Simulation summary

At the r²SCAN level, Heusler LiRhGa2 shows a V_avg for complete Li removal of 0.83 V and a magnitude of the volume change on inserting all its Li of 10.9 %.

According to r2SCAN+U, LiCdVF6 in P-31c has a V_avg for complete Li removal of 4.17 V.

According to r2SCAN+U, lithiated spinel lithium cobaltate (element: Li) has a V_avg for complete Li removal of 4.42 V.

At the r2SCAN+U level, lithium vanadium oxyphosphate in Cmme shows a V_avg for complete Li removal of 3.72 V.

At the r2SCAN+U level, LiInMo3O8 in P3m1 shows a V_avg for complete Li removal of 3.31 V.

According to r2SCAN+U, β′-lithium nickel phosphate has a V_avg for complete Li removal of 5.06 V.